First-principles data

Calculations on SnSiGe2 (P3m1) (at 4.5 GPa) with PBEsol+SOC yield an average DOS within approximately ±0.2 eV of the Fermi level of 0.121 states/eV per atom. With mBEEF, we obtain for Ba2IrCu (#160) an average DOS within approximately ±0.2 eV of the Fermi level of 0.479 states/eV per atom. With HSE06, we obtain for Ta7Al (#65) (remark: doubtful: the average over energy may be far from the value at the Fermi level itself, and can even change the other way) an average DOS within approximately ±0.2 eV of the Fermi level of 0.956 states/eV per atom. With HSE06, we obtain for Ti3Pd (#139) an average DOS within approximately ±0.2 eV of the Fermi level of 1.077 states/eV per atom and an average v_F of 2.574 10⁵ m/s.